Computed values

[MACE-MPA-0 (machine-learned potential)] MgHg2Te3 in P-3m1: ΔEf = -0.3 eV/atom
[AM05] FeP3O7 in C2221 (remark: not the ground state; doubtful): ΔEf = -1.1 eV/atom
[PBEsol] YInHf2O7 in Imma, #74: ΔEf = -3.0 eV/atom
[r²SCAN+rVV10] TiNiSi2 in Cmcm, #63: ΔEf = -0.6 eV/atom
[HSE06+D3(BJ)] TeS2 in P-3m1, #164: ΔEf = 0.0 eV/atom
[MS-B86bl] BaNbAs2O8 in P-3m1, #164 (remark: doubtful: it includes the strain energy of another functional's geometry): ΔEf = -1.8 eV/atom
[vdW-DF-cx] Nb3Mn5Co3Al in P3m1, #156 (remark: doubtful: it includes the strain energy of another functional's geometry): ΔEf = -0.3 eV/atom
[PBEsol] Fe3Pt5CoNi in Pm, #6: ΔEf = -0.2 eV/atom
[SevenNet-l3i5 (machine-learned potential)] Sr2Pt3ZnGe4 in P-4m2, #115: ΔEf = -0.7 eV/atom
[PET-OMAD-S (machine-learned potential)] MgHg6Te7 in R3m, #160: ΔEf = -0.2 eV/atom
[PBEsol] La12Ga3Al in P4/mmm: ΔEf = -0.3 eV/atom
[PBEsol] Ba3ZnO4 in Amm2: ΔEf = -2.2 eV/atom